When monoclinic Cd₇SeSTe₅ (Cm) (on the lattice of Hg7SeSTe5) is calculated with DFT (r2SCAN), the average distance from each atom to its closest neighbor is 2.733 Å and the avg. NN distance at the Cd site (4 neighbors) is 2.788 Å. When orthorhombic CoRu₂Si₆ (Immm) (on the lattice of CoNi2Si6) is calculated with DFT-PBEsol, the average distance from each atom to its closest neighbor is 2.251 Å and the avg. NN distance at the Ru site (8 neighbors) is 2.365 Å. When tetragonal ordered InP₀.₅As₀.₅ (P4̄m2) (+2.4% biaxial strain in the (001) plane, other dimensions held) is calculated with DFT-PBEsol, the average distance from each atom to its closest neighbor is 2.619 Å, the shortest As–neighbor distance in the first coordination shell is 2.661 Å and the maximum distance from As to its first-shell neighbors is 2.661 Å. When In3Al4NAs6 (R3m) (on the lattice of Ga3Al4NAs6) is calculated with DFT (r2SCAN), the average distance from each atom to its closest neighbor is 2.336 Å and the first-shell ⟨d⟩ at the In site is 2.453 Å. When monoclinic Ba₂LaTaO₆ (C2/m) (+2% biaxial strain in the (001) plane, other dimensions held) is calculated with DFT-PBEsol, the average distance from each atom to its closest neighbor is 2.197 Å, the shortest Ta–neighbor distance in the first coordination shell is 2.017 Å and the maximum distance from Ta to its first-shell neighbors is 2.020 Å. When rhombohedral Y₃AlO₆ (R3) (+1.6% biaxial strain in the (0001) plane, other dimensions held) is calculated with DFT-PBEsol, the average distance from each atom to its closest neighbor is 2.058 Å, the shortest O–neighbor distance in the first coordination shell is 1.966 Å and the maximum distance from O to its first-shell neighbors is 2.357 Å. When an atomically thin sheet of HfSnS₄ is calculated with DFT (LDA), the average distance from each atom to its closest neighbor is 2.519 Å, the out-of-plane distance between the outermost atoms is 2.907 Å, the unit-cell parameter a is 3.579 Å, the lattice constant b is 6.289 Å and the avg. NN distance at the Hf site (6 neighbors) is 2.528 Å. We ran DFT-PBE on trigonal HgSiN₂ (P3m1) (+2.4% biaxial strain in the (11-20) plane, other dimensions held) and found that its average distance from each atom to its closest neighbor is 1.879 Å, its shortest Si–neighbor distance in the first coordination shell is 1.655 Å and its maximum distance from Si to its first-shell neighbors is 1.655 Å. We ran DFT (r2SCAN) on orthorhombic ScAlO₃ (scandium orthoaluminate) (Imma) (on the lattice of LuAlO3) and found that its average distance from each atom to its closest neighbor is 1.953 Å and its avg. NN distance at the Sc site (5 neighbors) is 2.165 Å. We ran DFT-PBEsol on CuPt-ordered Ga₀.₅Al₀.₅As (-4.5% uniaxial strain along [0001], other dimensions held) and found that its average distance from each atom to its closest neighbor is 2.405 Å, its shortest Al–neighbor distance in the first coordination shell is 2.399 Å and its maximum distance from Al to its first-shell neighbors is 2.429 Å. When hexagonal CaFCl (P6₃/mmc) (+1.5% uniaxial strain along [1-100], other dimensions held) is calculated with DFT-PBE, the average distance from each atom to its closest neighbor is 2.549 Å, the shortest F–neighbor distance in the first coordination shell is 2.281 Å and the maximum distance from F to its first-shell neighbors is 2.288 Å. When rhombohedral ordered Mg₀.₂Zn₀.₈O (R3m) (+4.5% biaxial strain in the (0001) plane, other dimensions held) is calculated with DFT-PBE, the average distance from each atom to its closest neighbor is 2.037 Å, the shortest Mg–neighbor distance in the first coordination shell is 2.032 Å and the maximum distance from Mg to its first-shell neighbors is 2.061 Å. We ran DFT-PBE on trigonal CuZnO₂ (P3m1) (on the lattice of CdZnO2) (remark: doubtful: a control may not isolate what it is meant to, or may not be quite as described) and found that its average distance from each atom to its closest neighbor is 2.010 Å and its avg. NN distance at the Cu site (4 neighbors) is 2.060 Å. We ran DFT (r2SCAN) on a sheet of CdI2 (-2% biaxial strain in its plane) and found that its average distance from each atom to its closest neighbor is 2.994 Å, its out-of-plane distance between the outermost atoms is 3.511 Å, its shortest I–neighbor distance in the first coordination shell is 2.994 Å and its maximum distance from I to its first-shell neighbors is 2.994 Å. We ran DFT-PBEsol on hexagonal TiNbCo₆ (P6̄m2) (+1.5% shear strain between [0001] and [1-100]) and found that its average distance from each atom to its closest neighbor is 2.436 Å, its shortest Ti–neighbor distance in the first coordination shell is 2.519 Å and its maximum distance from Ti to its first-shell neighbors is 2.559 Å. When hexagonal Ta₃AlC₂ (P6₃/mmc) (+2.4% biaxial strain in the (10-10) plane, other dimensions held) is calculated with DFT-PBE, the average distance from each atom to its closest neighbor is 2.331 Å, the shortest Al–neighbor distance in the first coordination shell is 2.944 Å and the maximum distance from Al to its first-shell neighbors is 3.175 Å. We ran DFT-PBEsol on tetragonal KRuO₄ (potassium tetraoxoruthenate(VII)) (I4₁/a) (+4.5% biaxial strain in the (110) plane, other dimensions held) and found that its average distance from each atom to its closest neighbor is 1.916 Å, its shortest Ru–neighbor distance in the first coordination shell is 1.731 Å and its maximum distance from Ru to its first-shell neighbors is 1.732 Å. When trigonal ZrMoN₂ (P3̄m1) (+3% biaxial strain in the (11-20) plane, other dimensions held) is calculated with DFT-PBEsol, the average distance from each atom to its closest neighbor is 2.247 Å, the shortest Mo–neighbor distance in the first coordination shell is 2.217 Å and the maximum distance from Mo to its first-shell neighbors is 2.225 Å. We ran DFT-PBEsol on tetragonal ordered KTa₀.₅Nb₀.₅O₃ (P4/mmm) (+3% shear strain between [110] and [001]) and found that its average distance from each atom to its closest neighbor is 2.151 Å, its shortest Nb–neighbor distance in the first coordination shell is 1.992 Å and its maximum distance from Nb to its first-shell neighbors is 1.993 Å. When orthorhombic ordered Hf₀.₂₅Ti₀.₇₅Si (Pmmm) (+4.5% biaxial strain in the (010) plane, other dimensions held) is calculated with DFT-PBE, the average distance from each atom to its closest neighbor is 2.759 Å, the shortest Ti–neighbor distance in the first coordination shell is 2.732 Å and the maximum distance from Ti to its first-shell neighbors is 3.002 Å. When trigonal AuCuSn₂ (P3̄m1) (+3% uniaxial strain along [0001], other dimensions held) is calculated with DFT-PBEsol, the average distance from each atom to its closest neighbor is 2.719 Å, the shortest Sn–neighbor distance in the first coordination shell is 2.733 Å and the maximum distance from Sn to its first-shell neighbors is 2.850 Å. When monoclinic Ga₆PAs₂Sb₃ (Pm) (+1% uniaxial strain along [010], other dimensions held) is calculated with DFT-PBEsol, the average distance from each atom to its closest neighbor is 2.477 Å, the shortest P–neighbor distance in the first coordination shell is 2.352 Å and the maximum distance from P to its first-shell neighbors is 2.481 Å. We ran DFT-PBEsol on tetragonal TiVFe₂ (P4/mmm) (+3.6% uniaxial strain along [001], other dimensions held) and found that its average distance from each atom to its closest neighbor is 2.497 Å, its shortest Ti–neighbor distance in the first coordination shell is 2.569 Å and its maximum distance from Ti to its first-shell neighbors is 2.569 Å. We ran DFT-PBEsol on monoclinic ordered Sc₀.₃₇₅In₀.₂₅Al₀.₃₇₅N (C2/m) (+3.38% shear strain between [100] and [010]) and found that its average distance from each atom to its closest neighbor is 2.106 Å, its shortest N–neighbor distance in the first coordination shell is 2.021 Å and its maximum distance from N to its first-shell neighbors is 2.367 Å. When orthorhombic Pt₃CdO₆ (Cmmm) (on the lattice of Pt3ZnO6) is calculated with DFT (r2SCAN), the average distance from each atom to its closest neighbor is 2.004 Å and the avg. NN distance at the Cd site (8 neighbors) is 2.351 Å. We ran DFT-PBEsol on T2-MgAl₂C₂ (P3̄m1) (+2.4% biaxial strain in the (0001) plane, other dimensions held) and found that its average distance from each atom to its closest neighbor is 2.145 Å, its shortest Mg–neighbor distance in the first coordination shell is 2.539 Å and its maximum distance from Mg to its first-shell neighbors is 2.842 Å. When orthorhombic Ir₅Co₃Al₈ (Amm2) (+2% biaxial strain in the (100) plane, other dimensions held) is calculated with DFT (LDA), the average distance from each atom to its closest neighbor is 2.532 Å, the shortest Co–neighbor distance in the first coordination shell is 2.474 Å and the maximum distance from Co to its first-shell neighbors is 3.003 Å. When orthorhombic ordered SrZrSe₁.₅Te₁.₅ (Amm2) (on the lattice of Ba2Zr2Se3Te3) is calculated with DFT-PBEsol, the average distance from each atom to its closest neighbor is 2.852 Å and the avg. NN distance at the Sr site (12 neighbors) is 3.745 Å. When rhombohedral NaSn₂As₂ (R3̄m) (+1.5% biaxial strain in the (0001) plane, other dimensions held) is calculated with DFT (r2SCAN), the average distance from each atom to its closest neighbor is 2.792 Å, the shortest Sn–neighbor distance in the first coordination shell is 2.712 Å and the maximum distance from Sn to its first-shell neighbors is 2.712 Å. When trigonal Al₃PAs₂ (P3m1) (+2.4% biaxial strain in the (0001) plane, other dimensions held) is calculated with DFT-PBEsol, the average distance from each atom to its closest neighbor is 2.445 Å, the shortest As–neighbor distance in the first coordination shell is 2.479 Å and the maximum distance from As to its first-shell neighbors is 2.486 Å. We ran DFT (LDA) on Ta2O5 (Cmmm) (+1.6% biaxial strain in the (001) plane, other dimensions held) and found that its average distance from each atom to its closest neighbor is 1.948 Å, its shortest O–neighbor distance in the first coordination shell is 1.923 Å and its maximum distance from O to its first-shell neighbors is 2.213 Å. When trigonal ordered W₀.₅Mo₀.₅S₀.₂₅Se₁.₇₅ (P3m1) (-2.4% biaxial strain in the (0001) plane, other dimensions held) is calculated with PBE+D3(BJ), the average distance from each atom to its closest neighbor is 2.496 Å, the shortest S–neighbor distance in the first coordination shell is 2.397 Å and the maximum distance from S to its first-shell neighbors is 2.397 Å.